* gallium(III) arsenide, Ni-for-Ga substitution (NiGa), neutral defect with 3 unpaired electrons: DFT-PBEsol (remark: from a small supercell, whose images affect the defect strongly) distance between Ni and its 4 nearest As neighbours 2.32 Å